Compound, Space group, System, Functional, Substitution energy E_sub [eV]
LiMg2Ga intermetallic, "Fm-3m, No. 225", "In at the Li position (InLi), 1-in-8 replacement", DFT-LDA, 0.7